{"formula": "WReS3Te", "sg": "P2_1/m", "case": "nanosheet, 1L", "xc": "r2SCAN", "remark": "doubtful", "work function [eV]": 4.83}
{"formula": "NiRhCuAl(110) surface", "sg": "Pmm2", "case": "film 4.3 angstroms in thickness", "xc": "PBEsol", "work function [eV]": 4.97}
{"formula": "Te-I(0001) surface", "case": "film 9.9 angstroms in thickness", "xc": "HSEsol", "work function [eV]": 4.72, "expt.": "Te (P3121): work function = 4.7 eV (polycrystal, preferred literature value)"}
{"formula": "WSiC2(11-20) surface", "sg": "P3m1", "case": "film 9.3 angstroms in thickness", "xc": "PBEsol", "work function [eV]": 4.62}
{"formula": "RuNiAl3(110) surface", "sg": "I4mm", "case": "film 4.3 angstroms in thickness", "xc": "PBEsol", "work function [eV]": 4.70}
{"formula": "Co2GaAl2", "sg": "P3m1", "case": "(11-20) surface, 4.0 Å film", "xc": "PBEsol", "work function [eV]": 4.51}
{"formula": "ε-Cu3Sn(100) surface", "sg": "Pmmn", "case": "film 4.3 angstroms in thickness", "xc": "PBEsol", "work function [eV]": 4.66}
{"formula": "rock-salt NiO(110) surface", "case": "film 8.6 angstroms in thickness", "xc": "optB86b-vdW", "remark": "doubtful", "work function [eV]": 5.03, "expt.": "NiO (Fm-3m): work function = 6.3 eV (photoemission spectroscopy)"}